{"compound": "orthorhombic Sn4BiSb", "space_group": "Pmmm", "method": "r²SCAN+rVV10", "CIELAB lightness L*": 93, "CIELAB a* (+ red, − green)": -1, "b* (CIELAB color)": -3, "C* (CIELAB color)": 3}
{"compound": "Y2Ag5Zn5", "space_group": "Pmmm", "method": "DFT (r2SCAN)", "CIELAB lightness L*": 82, "CIELAB a* (+ red, − green)": 1, "b* (CIELAB color)": 20, "C* (CIELAB color)": 20}
{"compound": "BaScB12", "space_group": "Fm-3m", "method": "DFT (r2SCAN)", "CIELAB lightness L*": 64, "CIELAB a* (+ red, − green)": -3, "b* (CIELAB color)": 4, "C* (CIELAB color)": 5}
{"compound": "Ca3Au4Al2", "space_group": "C2/m", "method": "DFT (r2SCAN)", "CIELAB lightness L*": 81, "CIELAB a* (+ red, − green)": 1, "b* (CIELAB color)": -1, "C* (CIELAB color)": 1}
{"compound": "hexagonal RhIrZn4Si2", "space_group": "P-6m2", "method": "DFT (r2SCAN)", "CIELAB lightness L*": 71, "CIELAB a* (+ red, − green)": 4, "b* (CIELAB color)": -2, "C* (CIELAB color)": 4}
{"compound": "BaNi4P2", "space_group": "R-3m", "method": "DFT (r2SCAN)", "CIELAB lightness L*": 74, "CIELAB a* (+ red, − green)": 6, "b* (CIELAB color)": 9, "C* (CIELAB color)": 11}
{"compound": "monoclinic LaAg2Sn2", "space_group": "C2/m", "method": "DFT (r2SCAN)", "CIELAB lightness L*": 78, "CIELAB a* (+ red, − green)": 1, "b* (CIELAB color)": 0.00, "C* (CIELAB color)": 1}
{"compound": "orthorhombic Ba4PtGa3", "space_group": "Pmm2", "method": "DFT (r2SCAN)", "CIELAB lightness L*": 74, "CIELAB a* (+ red, − green)": 0.00, "b* (CIELAB color)": 4, "C* (CIELAB color)": 4}
{"compound": "tetragonal Ti4Ag3", "space_group": "I4/mmm", "method": "DFT (r2SCAN)", "CIELAB lightness L*": 83, "CIELAB a* (+ red, − green)": -1, "b* (CIELAB color)": 0.00, "C* (CIELAB color)": 1}
{"compound": "hexagonal Ti6BP2", "space_group": "P-62m", "method": "DFT (r2SCAN)", "CIELAB lightness L*": 79, "CIELAB a* (+ red, − green)": 2, "b* (CIELAB color)": 14, "C* (CIELAB color)": 14}
{"compound": "cubic VFeRuSi", "space_group": "F-43m", "method": "DFT (r2SCAN)", "CIELAB lightness L*": 79, "CIELAB a* (+ red, − green)": 1, "b* (CIELAB color)": -2, "C* (CIELAB color)": 2}
{"compound": "Ba3Ni2Ga9", "space_group": "Immm", "method": "DFT (r2SCAN)", "CIELAB lightness L*": 79, "CIELAB a* (+ red, − green)": 0.00, "b* (CIELAB color)": 6, "C* (CIELAB color)": 6}
{"compound": "orthorhombic Ba2Zn3Ga", "space_group": "Fmmm", "method": "DFT (r2SCAN)", "CIELAB lightness L*": 78, "CIELAB a* (+ red, − green)": 0.00, "b* (CIELAB color)": 22, "C* (CIELAB color)": 22}
{"compound": "hexagonal AuHf3N2", "space_group": "P6_3/mmc", "method": "DFT (r2SCAN)", "CIELAB lightness L*": 80, "CIELAB a* (+ red, − green)": 0.00, "b* (CIELAB color)": 8, "C* (CIELAB color)": 8}
{"compound": "orthorhombic Pd2Bi", "space_group": "Cmc2_1", "method": "DFT (r2SCAN)", "CIELAB lightness L*": 81, "CIELAB a* (+ red, − green)": 1, "b* (CIELAB color)": 5, "C* (CIELAB color)": 5}
{"compound": "orthorhombic Na3B20", "space_group": "Cmmm", "method": "DFT (r2SCAN)", "CIELAB lightness L*": 43, "CIELAB a* (+ red, − green)": -3, "b* (CIELAB color)": -12, "C* (CIELAB color)": 12}